- AgCuAl4 (space group P4/mmm), at 2.5 GPa: WC density of states within about 0.2 eV of the Fermi level 0.279 states/eV per atom